Formula, Symmetry, Case, Functional, Remark, Result
2H-AlN, -, "substitutional Ni impurity at the Al site, -1 charge state, spin-1, near-Cs symmetry", DD-PBE0 on HSE06 geometries, -, N↑ − N↓ summed over all Al atoms 0.04 electrons; N↑ − N↓ summed over all N atoms 0.26 electrons; N↑ − N↓ summed over all Ni atoms 1.71 electrons
a shorted capacitor of monoclinic (P21/c) HfO2 (001) between Pt(110) electrodes, -, "8 cation planes thick, clamped to the polar phase's lattice, twofold axis a along the polar phase's long axis, fcc Pt strained to fit the film, abrupt single-domain model", r2SCAN+rVV10, not checked against measurements; the electrode is strained by up to 6.2%; an electrode reconstructed, zero-field Pz of the mid-film structure (cubic fluorite reference) 0.0 μC/cm²; D (mid-film) 0.0 μC/cm²; out-of-plane strain at the film center relative to bulk with the same in-plane lattice parameters 0.3 %
transition state of the gas-phase ligand exchange MoCp2Cl2 + AlH3 → MoHCpCl2 + AlH2Cp, -, reaction step 2 of 2 on the singlet potential energy surface, ωB97X-D3(BJ), -, Al-C internuclear distance for the bond formed in going from reactants to products 2.04 Å; Mayer bond order of the new Al–C bond made by the reaction 1.29
wurtzite Zn0.67Mg0.33O with La on 4.17% of the cation sites and compensating vacancies on 2.08% of the cation sites, -, "stress-free, one quasi-random Zn29Mg16La2O48 cell", r2SCAN+rVV10, not checked against measurements, unit-cell edge length a 3.282 Å; c 5.120 Å
Al–N bond cleavage in Al(OH)₂(H₂O)-NHAl(OH)₂(H₂O) (AlN cluster model) by two HF molecules in aqueous solution, -, "explicit solvation by 3 extra waters, 1 molar etchant in preassociated form, bond from metal to entering group formed first", ωB97M-V/SMD//B3LYP-D4, "this method missed its lab check; includes the metal's uptake of water; the metal may hold too few waters; forms with a further bridge, which can be much lower, were left out", "relative Gibbs energy of the pre-reactive complex (25 °C, separated reactants as zero) -39.4 kJ mol⁻¹; activation free energy from the separated reactants to the first transition state (Al–F bond formation) at 25 °C -21.2 kJ mol⁻¹; relative Gibbs energy of intermediate 1 (bond intact, new group other than H2O on the metal center, 25 °C, separated reactants = 0) -80.5 kJ mol⁻¹; Gibbs free energy of TS2 (Al–F bond formation) relative to the separated reactants at 25 °C -49.2 kJ mol⁻¹"
H-terminated Si(110) (initially one H per surface Si) with 2.4 H atoms per nm² replaced by F, -, "recoil ejection of SiF from the surface, single 10.07 eV recoil event, entire SiF fragment knocked perpendicularly away from the surface, initially held by 3 Si–Si bonds with its Si atom 1.31 Å lower than the highest atom, lateral cell area 1.25 nm², 0 K", r2SCAN molecular dynamics, -, magnetic moment summed over the atomic spheres of the SiF at 8.34 fs 0.00 μ_B; magnetic moment summed over the atomic spheres of the SiF at 17.09 fs 0.00 μ_B; magnetic moment summed over the atomic spheres of the SiF at 27.59 fs 0.00 μ_B; magnetic moment summed over the atomic spheres of the SiF at 39.59 fs 0.15 μ_B; magnetic moment summed over the atomic spheres of the SiF at 53.09 fs 0.08 μ_B; magnetic moment summed over the atomic spheres of the SiF at 71.09 fs 0.08 μ_B
interstitial B inside the layer in free-standing monolayer 1T-SnS2, -, -, r2SCAN+rVV10, depends on the cell's size; a carrier spreads over the cell; such values missed their lab check, E(0/+) - E_VBM 1.51 eV; E_CBM - E(0/+) 0.45 eV; (+1/0) transition level referenced to vacuum -5.61 eV
amorphous InGaZnO₄ surface with OH at an areal density of 6.9 nm⁻², -, "N atom (in C8H20N2OTa; bonded to C and Ta) of the adsorbed product of the step O-Ta(NtBu)(NEt2)2* + H2O → O-Ta(NtBu)(NEt2)(OH)* + HNEt2 (earlier: Ta(NtBu)(NEt2)3 binds at O-H and loses NEt2 as HNEt2), 0.86 nm⁻² coverage", HSE06 ΔSCF on r2SCAN+rVV10 geometries, "its lab check passed, but had no case like this; one small patch, and a learned potential made the glass; the surface is metastable, as it has a lower form; the product may have lower forms", "N 1s binding energy (referenced to the vacuum level of the adsorbate-free surface, calibrated to one measured line) 400.91 eV"
reaction Ru(cyclo[C(CHCH3)CHCHCHCH])(dmpd)* → Ru(dmpd)* + cyclo[C(CHCH3)CHCHCHCH]* on Ru(0001), -, "dmpd: 2,4-dimethylpentadienyl", RPBE//rev-vdW-DF2, "an adsorbate's ring lies on the surface, and has nearly left its metal", forward activation barrier from the adsorbed reactant 0.44 eV
a shorted capacitor of wurtzite Al0.75Y0.25N (0001) between Mo(110) electrodes, -, "8 cation planes thick, ordered alloy with zigzag chains of the rarer cation, bcc Mo strained to fit the film, single domain", TASK on r2SCAN+rVV10 geometries, the same calculation in r2SCAN+rVV10 missed its lab check; the electrode is strained by up to 5.1%; an interface reacted; includes any change in the interface's bonding, change in electron barrier height on polarisation reversal (pointing away from the electrode minus towards it) -0.77 eV
Mo₃Al, Pm3̄n, "Ge diffusion via vacancies, starting from Ge_Mo + V_Mo, lowest-energy pair with Ge moved to the Al site", PBEsol on r2SCAN geometries, the same calculation in r2SCAN missed its lab check; an upper bound, activation energy for diffusion with a frozen-in vacancy concentration 1.75 eV
a-As₂Se₃, -, "one H2 molecule, closest guest–host pair H···Se at 2.46 Å, in one cell's bottleneck centred 2.39 Å from the nearest atom of the glass without the guest", transition-state theory on r2SCAN+rVV10, "not checked against measurements; a learned potential made the glass; a lower path may be missing; the top is approximate, as no saddle converged; uncertain by an order of magnitude or more; a real film may be far more permeable", log10 of that cell's dilute-gas permeability in mol/(m s Pa) at 25 °C -21.8; log10 of that cell's dilute-gas permeability in mol/(m s Pa) at 200 °C -18.5; log10 of that cell's dilute-gas permeability in mol/(m s Pa) at 400 °C -16.8
H abstraction from CH₃OH* forming CH₃O* and H* on Rh(111) functionalized with 1.9 acac per nm², -, "1.57 nm² cell, acac: acetylacetonate", rev-vdW-DF2, "this method missed its lab check on clean surfaces' barriers; the barrier may be too high, as the path starts above the reactants' lowest state; the clean surface's cell may differ in width", ΔETS relative to the clean surface (gas-phase reference for both) -0.01 eV
clean α-Al₂O₃(0001), -, "surface Al atom (bonded to 3 O, and to Si of the adsorbate; 0.5 Å above the adsorbate-free surface's top heavy atom) beside intact adsorbed SiH2, 0.73 nm⁻² coverage", PBEsol ΔSCF on r2SCAN+rVV10 geometries, "its lab check passed, but had no case like this; its calibration, in a metal, may not carry over; at best metastable, as a reacted form is lower", "Al 2p3/2 binding energy (referenced to the vacuum level of the adsorbate-free surface, calibrated to one measured line) 78.20 eV"
β-Ga₂O₃, C2/m, "complex formed by a substitutional Ca impurity at the Ga site and a substitutional Ge impurity at the Ga site, charge +1, spin 1/2, on the Ga site with 4 O at a mean 1.84 Å and the Ga site with 6 O at a mean 2.00 Å, about C1 symmetry, nucleus: O with 3 Ga at 1.85 to 1.96 Å, 2.74 Å from the atom with the most spin", r2SCAN on HSE06 geometries, in a test radical the isotropic part was over 25% off the all-electron value, ¹⁷O Fermi contact term -10.7 MHz; anisotropic part b of the ¹⁷O hyperfine interaction (A∥ = a_iso + 2b) -10.6 MHz
TaB₂, P6/mmm, "Cl at a vacancy trap on the Ta sublattice, Cl coordinated by 10 B and 2 Ta", RPBE on rescaled r2SCAN geometries, "not checked against measurements; the real crystal is probably full of vacancies, unlike this ideal one; the small cell strains the interstitial, raising its energy", "binding energy of interstitial chlorine to the vacancy excluding ZPE (positive for attraction) 4.33 eV; Cl–vacancy binding energy (relative to interstitial Cl, positive for attraction, with r2SCAN ZPE correction) 4.36 eV"
amorphous In-Ga oxide (In:Ga = 1:5), -, "O atom (bonded to 1 In and 2 Ga; 2.69 Å from the defect) at an O vacancy with one H 3.0 Å away (charge -1; as H on metal; the missing O was bonded to 3 Ga; the metals nearest to the vacant site are Ga at 1.4 Å, Ga at 1.7 Å, Ga at 2.2 Å, Ga at 3.5 Å and Ga at 3.5 Å)", DFT (r2SCAN), "such values missed their lab check; a learned potential made the glass; metals trap two of the electrons, and in HSE06 such forms are almost never as stable as charge +1; includes a lasting rearrangement of the glass", C_Q(¹⁷O) 5.98 MHz; asymmetry parameter of the nuclear quadrupole interaction 0.17
Ni₃Si, Pm3̄m, substitutional Ir impurity at the Ni site, RPBE on r2SCAN geometries, not checked against measurements, dissolution energy of Ir with elemental bulk Ir and Ni as reference states 0.33 eV
GaAlAs2 (P-4m2) with Si on 1.56% of the As sites (3.4×10²⁰ cm⁻³), -, "ordered alloy, periodic array of neutral dopants, at the undoped r2SCAN lattice, no spin-orbit coupling", TASK on r2SCAN geometries, not checked against measurements, number of mobile holes per impurity atom 1
amorphous In-Ga-Zn oxide (In:Ga:Zn = 2:3:1), -, "O atom (bonded to 2 In and 1 Zn; 3.06 Å from the defect) at an O vacancy holding one H (charge +1; as H on metal; the missing O was bonded to 3 In; nearest metals In at 2.0 Å, In at 2.1 Å, In at 2.4 Å, Ga at 3.1 Å and Zn at 3.3 Å)", LAK on r2SCAN geometries, such values missed their lab check; a learned potential made the glass, C_Q(¹⁷O) 5.31 MHz
rutile SnO₂, -, "complex formed by a substitutional Sb impurity at the Sn site and an O vacancy defect, charge-state-specific ground-state geometry", hybrid DFT (HSE06), the pair may not be bound; its two charges lie on unlike sites or axes; not checked against measurements, "ε(+3/+1) − E_VBM at ΔV/V = -1.5% (hydrostatic) 1.632 eV; ε(+3/+1) − E_VBM at ΔV/V = +1.5% (hydrostatic) 1.631 eV; Fermi level above EV at which the stable charge state changes between +3 and +1, with -2% biaxial strain in the (001) plane 1.692 eV; Fermi level above EV at which the stable charge state changes between +3 and +1, with +2% biaxial strain in the (001) plane 1.584 eV; (+3/+1) charge transition level above the VBM at -1% strain under uniaxial stress along [100] 1.642 eV; (+3/+1) charge transition level above the VBM at +1% strain under uniaxial stress along [100] 1.629 eV"
"θ-TaN(0001), with a full layer of NH in the places of the next N", -, "Hf atom (in C6H18HfN3; bonded to 3 N, and to 3 N of the surface) of the adsorbed product of the step N-H* + Hf(NMe2)4 → N-Hf(NMe2)3* + HNMe2, coverage 1.12 per nm²", r2SCAN on r2SCAN+rVV10 geometries, an idealized termination; the program warned about the relaxation's electronic state; the product may have lower forms, "initial-state Bader charge of Hf (no core hole) 2.42 e; net Bader charge of the core-ionized hafnium atom, core-hole charge included 2.39 e; Bader electrons gained by the adsorbate upon core-hole creation (overestimates the charge transfer) 0.72"
isolated Ca atom on suspended single-layer h-BN containing a hexavacancy (one hexagonal ring removed), -, -, RPBE on r2SCAN+rVV10 geometries, the same calculation in r2SCAN+rVV10 missed its lab check, "Eb at the lowest-energy site, relative to the free atom (positive = bound) 5.35 eV; most favourable site energy, adatom on the perfect sheet taken as zero -5.45 eV"
clean TiN(100) surface, -, "C atom (in C4H12HfN2; bonded to 3 H and N; C-N 1.46 Å; one of 3 alike) of the adsorbed product of the step Hf(NMe2)3* → Hf(NMe2)2* + NMe2* (earlier: Hf(NMe2)4 dissociates at its bond to NMe2), 0.86 nm⁻² coverage", PBEsol ΔSCF on r2SCAN+rVV10 geometries, "its lab check passed, but had no case like this; the program warned about the relaxation's electronic state; the product may have lower forms", "C 1s core-level binding energy (CLBE, Fermi-level reference, aligned to one measured peak) 286.24 eV"
amorphous In-Ga-Zn oxide (In:Ga:Zn = 5:1:6), -, "In atom (bonded to 6 O; 3.80 Å from the defect) at an O vacancy holding one H (charge -1; as H on metal; the missing O was bonded to 3 In and 1 Zn; nearest metals Zn at 1.7 Å, In at 1.9 Å, In at 2.7 Å, Zn at 3.1 Å and In at 3.2 Å)", HSE06 on r2SCAN geometries, "such values missed their lab check, which had only other elements; a learned potential made the glass; metals trap two of the electrons, and in HSE06 such forms are almost never as stable as charge +1", C_Q (e²qQ/h) of ¹¹⁵In 219 MHz
"V_Al near the Al₀.₂₅Ga₀.₇₅N/GaN(0001) interface, with the Al₀.₂₅Ga₀.₇₅N pseudomorphic", -, "6.1 Å into the Al0.25Ga0.75N from interface 2, the N face, (000-1), of GaN against Al0.25Ga0.75N, at a site bonded to 4 N, Fermi level at the VBM of GaN, against fcc Al", hybrid DFT (HSE06), one site in one model; a hybrid's energy for a metal is a doubtful reference; not checked against measurements, ΔHf (q = 0) 9.72 eV; ΔHf (q = -1) 11.07 eV; ΔHf (q = -2) 12.82 eV; ΔHf (q = -3) 14.87 eV
C, Fd-3m, "Ge on C's site next to interstitial C, charge +1, spin 1/2, about C1 symmetry, nucleus: C with 3 C at 1.52 Å and 1 Ge at 1.81 Å, 4.12 Å from the atom with the most spin", PBEsol on HSE06 geometries, -, ¹³C Fermi contact term a 11.7 MHz; axial component b of the carbon-13 hyperfine tensor (A∥ = a + 2b) 2.94 MHz; Voronoi atomic spin population ρ 0.022 electrons
gaseous ZnCl2(CO), -, name: carbonyldichlorozinc, binary-encounter-Bethe (BEB) theory on Hartree-Fock orbitals with an ωB97M-V threshold, this method missed its lab check, maximum total ionisation cross section by electron impact 11.2 Å²
SiMe3Cl adsorbed on α-cristobalite SiO2(101) with 4.9 Cl per nm², -, "molecular adsorption, coverage 0.61 nm⁻²", r2SCAN+rVV10, -, "shortest intermolecular-type (nonbonded) Cl···Cl distance, adsorbed species to surface 3.50 Å"
gas-phase dissociative electron attachment e⁻ + CoCp(SMe2) → CoCp⁻ + Me2S, -, -, B2GP-PLYP-D3(BJ)//ωB97X-D3(BJ), not checked against measurements; a structure keeps a stray imaginary mode, thermochemical threshold at 0 K 0.75 eV
bare Ir(111) surface, -, "ordered monolayer of the amine C10H6F17N (R-NH2 → RNH2*, R = 1H,1H,2H,2H-perfluorodecyl), 3.14 × 10¹⁴ molecules/cm², 2 per cell", rev-vdW-DF2, -, n(gauche) for the tail bonds 0 per cell; average number of bonds anchoring the adsorbate to the surface 1 per molecule; mean molecule–substrate nitrogen–iridium bond distance 2.18 Å
isolated neutral La–Re atom pair, -, "lowest state found, classical two-body scattering using the repulsive portion of V(R), COM collision energy", scalar-relativistic PBE0, not checked against measurements, momentum-transfer cross section at 100 eV 5.38 Å²; momentum-transfer cross section at 300 eV 3.69 Å²; momentum-transfer cross section at 1000 eV 2.19 Å²; momentum-transfer cross section at 3000 eV 1.24 Å²